Computed values

Task: estimate the r²SCAN with HSE06's shift result for Si0.412C0.235N0.353:H glass (15 at.% H, ρ = 2.798 g/cm³) (remark: a learned potential made the glass; this method failed a lab check: refractive index).
Answer: refractive index at 633 nm 2.170

Q: What does r²SCAN+rVV10 give for amorphous Ge23Sb11Se42S24 (remark: a learned potential made the glass; this method failed its lab check; its conductivities tend to be low)?
A: The Allen-Feldman thermal conductivity (100 K) is 0.131 W/(m K), the Allen-Feldman thermal conductivity (150 K) is 0.141 W/(m K), the Allen-Feldman thermal conductivity (200 K) is 0.146 W/(m K), the Allen-Feldman thermal conductivity (250 K) is 0.148 W/(m K), the Allen-Feldman thermal conductivity (400 K) is 0.151 W/(m K) and the Allen-Feldman thermal conductivity (500 K) is 0.152 W/(m K).